According to r²SCAN, a CaSi contact on Si (110), with interfacial Li has an energy per unit interface area of 0.39 J/m^2. According to r²SCAN, a MoNi3 contact on Ge (001) has an energy per unit interface area of 0.59 J/m^2. At the r²SCAN level, a ScSi contact on Si (111), with interfacial Mo shows an energy per unit interface area of 0.94 J/m^2. According to r²SCAN, ZrCr2 on 3C-SiC(110) has an energy per unit interface area of 1.49 J/m^2. At the r²SCAN level, a Ni2In3 contact on AlN (000-1) shows an energy per unit interface area of 2.15 J/m^2. According to r²SCAN, ZrNi3 on AlGaSb2(001) has an energy per unit interface area of 0.75 J/m^2. According to r²SCAN, a Eu contact on ZnO (000-1) has an energy per unit interface area of -5.16 J/m^2. At the r²SCAN level, a Zr2Ni contact on O-terminated diamond (001) shows an energy per unit interface area of -5.61 J/m^2. According to r²SCAN, NiSi on ZnSe(001) has an energy per unit interface area of 1.57 J/m^2. According to r²SCAN, an Au contact on InGaAs2 (001) has an energy per unit interface area of 0.35 J/m^2. At the r²SCAN level, a ScAs contact on diamond (111) shows an energy per unit interface area of 3.27 J/m^2. At the r²SCAN level, a ZrAs contact on Si (111) shows an energy per unit interface area of 0.46 J/m^2. At the r²SCAN level, an AuZn contact on β-Ga2O3 (001) shows an energy per unit interface area of 0.80 J/m^2. At the r²SCAN level, a NiSb contact on SiGe (001) shows an energy per unit interface area of 0.75 J/m^2. At the r²SCAN level, a Nb3In contact on GaAs (001) shows an energy per unit interface area of 0.39 J/m^2. According to r²SCAN, a TaSi2 contact on Ge (111) has an energy per unit interface area of 2.02 J/m^2.